{"compound": "WV2O6", "space_group": "P42/mnm", "system": "Ir substituting for V, 1 in 8", "method": "vdW-DF2", "remark": "doubtful: it includes the strain energy of another functional's geometry", "ΔE_sub [eV]": 4.93}